Ba5 Si2 Te1 in I4/mcm
functional: r²SCAN
log-log slope of magnetic moment versus volume: -7.13
bulk modulus −V(∂P/∂V): 22.5 GPa

Cr4 Hf4 Si7 in I4/mmm
functional: r²SCAN
log-log slope of magnetic moment versus volume: 3.42
bulk modulus −V(∂P/∂V): 144 GPa

Ga1 Lu1 in Cmcm
functional: r²SCAN
log-log slope of magnetic moment versus volume: -0.45
bulk modulus −V(∂P/∂V): 79.0 GPa

Sc3InGa2 in P4/mmm
functional: r²SCAN
log-log slope of magnetic moment versus volume: 0.65
bulk modulus −V(∂P/∂V): 78.5 GPa